Computed values

Task: estimate the r2SCAN on HSE06 geometries result for Cl on O's site next to Hf on Zr's site in monoclinic ZrO2 (space group P21/c) (charge 0, spin 1/2, on the O site with 3 Zr at a mean 2.09 Å, about C1 symmetry, nucleus: Zr with 6 O at 2.10 to 2.27 Å and 1 Cl at 2.44 Å, with the most spin) (remark: not checked against measurements).
Answer: quadrupole interaction constant eQV_zz/h for zirconium-91 -23.3 MHz